Computed values

rev-vdW-DF2 predicts that Ir(acac)(CO)2 adsorbed on Ir(111) precovered with 7.4 O per nm² (1.61 nm² cell, acac: acetylacetonate) has a shortest bond from adsorbate Ir to surface Ir of 2.58 Å, a shortest bond from adsorbate C to surface Ir of 1.98 Å, a longest C-C bond length within the adsorbate of 1.50 Å, a Ir-O bond length within the adsorbate of 2.02 Å, a longest C-O bond length within the adsorbate of 1.30 Å and a longest Ir-C bond length within the adsorbate of 2.05 Å.